At the DFT (r2SCAN) level, Ti on Al sites at the coincidence-matched interface of N-terminated wurtzite AlN(000-1) with NiAl(110) (solute at an Al site, 0.9 Å from the interface plane, 0.93 nm² of interface per solute atom, matching 8:11 surface unit cells, rotated 12.4°, AlN at 3.7% and -2.7% strain) (remark: not checked against measurements; an idealized interface, with no sites tried inside the AlN) shows an E_seg relative to a substitutional site in bulk NiAl (negative if bound) of -0.21 eV. According to DFT (r2SCAN), Ta substituting for Ni at the Σ5 (310)[001] symmetric tilt grain boundary in CsCl-type NiAl (substituting for Ni 1.4 Å from the boundary plane, one solute atom per 0.78 nm²) (remark: not checked against measurements) has an E_seg relative to a substitutional site in bulk NiAl (negative if bound) of -0.89 eV.